r2SCAN predicts that LaInH [#123] has a maximum on-site magnetic moment of 0.13 Bohr magnetons, a μ_0M_s of 0.10 T, a magnitude of the spin polarization at the Fermi level of 7 % and an energy gain of the FM state over the most stable alternative spin configuration of 14.6 meV per magnetic atom.